{"formula": "Ba2HgSbBi", "sg": "Cmc21, #36", "xc": "DFT-PBEsol", "ΔEf [eV/atom]": -0.82}
{"formula": "Y2Mn2ReNiSi4", "sg": "I-4, #82", "xc": "DFT-PBEsol", "remark": "doubtful", "ΔEf [eV/atom]": -0.68}
{"formula": "YPt2Ga", "sg": "P63/mmc", "xc": "r²SCAN-L", "remark": "doubtful: it includes the strain energy of another functional's geometry", "ΔEf [eV/atom]": -1.07}
{"formula": "MgCuP", "sg": "P63/mmc, #194", "xc": "r²SCAN+D3(BJ)", "ΔEf [eV/atom]": -0.47}
{"formula": "TiSi3C4", "sg": "P3m1, #156", "xc": "DFT-PBEsol", "ΔEf [eV/atom]": -0.20}
{"formula": "La3Y5Ge3Se5", "sg": "Cm, #8", "xc": "DFT-PBEsol", "ΔEf [eV/atom]": -1.57}
{"formula": "Mg6S5Se", "sg": "C2/m, #12", "xc": "WC", "remark": "doubtful: it includes the strain energy of another functional's geometry", "ΔEf [eV/atom]": -1.47}
{"formula": "Sc4Ga2AlBN8", "sg": "P1, #1", "xc": "LAK", "remark": "doubtful: it includes the strain energy of another functional's geometry", "ΔEf [eV/atom]": -1.20}